DFT results

PBEsol on HSE06 geometries gives a single vacancy in silicon-I (charge +1, spin 1/2, about D2d symmetry, nucleus: Si with 4 Si at 2.35 to 2.41 Å, 2.39 Å from the atom with the most spin, mean of 4 alike) (remark: the ground state is unsure; may not be the lowest state of this charge; not fully relaxed; not the lowest state that a search found; the isotropic part lacks core polarization) a Si-29 contact hyperfine constant of 2.27 MHz and an anisotropic ²⁹Si hyperfine constant b (A∥ = a + 2b) of 0.35 MHz.